Q: What does HSE06+D3 give for 1T-platinum disulfide ([11-20]–[0001] shear strain: +4.5%) (remark: doubtful)?
A: The hole conductivity effective mass (directional harmonic mean) is 0.618 m₀.